Simulation summary

Formula; Space group; Case; Functional; Result
AlNi2Ca; No. 166; in the CaNi2Ga lattice; hybrid DFT (HSE06); calculated band gap 0.0 eV
Ga3Ag2Ca; No. 191; -; DFT-PBEsol; "mass per unit volume 6.850 g cm⁻³; mean NN distance 2.773 Å; a-axis length 5.447 Å; cell parameter along the c axis 4.386 Å; mean distance between the silver site and the 6 closest atoms 2.699 Å"
Al4NiPt2Ru; No. 65; -; PET-OMat-S (machine-learned potential); E_form -0.8 eV atom⁻¹
Cd2GeSn3Se6; No. 12; -; PET-OMAD-S (machine-learned potential); frequency of the highest optical mode at Γ in the computed cell 150.5 cm-1